Calculated properties

Compound  Symmetry  Functional  Magnetic moment [μB per atom]
Tl3Mn3VS8  R-3m  DFT (r2SCAN)  0.87
Ba2AgRhO6  I4/m  DFT (r2SCAN)  0.33
MnFe2Cl6  Ibam  r2SCAN+U+rVV10  0.00
Sc4Ga3  R-3  DFT (r2SCAN)  0.00
CuZn3W4O16  P2  DFT (r2SCAN)  0.04
TiVCoAl  F-43m  DFT (r2SCAN)  0.75
Mn2GeTe2F2  P-4m2  DFT (r2SCAN)  0.00
CoNi15  P4/mmm  DFT (r2SCAN)  0.80
KCr3S5  C2/m  DFT (r2SCAN)  0.00
Ca2GaMoO6  P2_1/c  r2SCAN+U  0.10
Tl2Co(H2P2O7)2·2H2O  P-1  r2SCAN+U  0.10
CuCr5S8  F-43m  DFT (r2SCAN)  1.07
Ni4Cu  Immm  DFT (r2SCAN)  0.53
Nb8Co2RhSb4  I-42m  DFT (r2SCAN)  0.00
V5FeRu4  P4/mmm  DFT (r2SCAN)  0.11
Cs2LiPuAt6  Fm-3m  r2SCAN+rVV10  0.50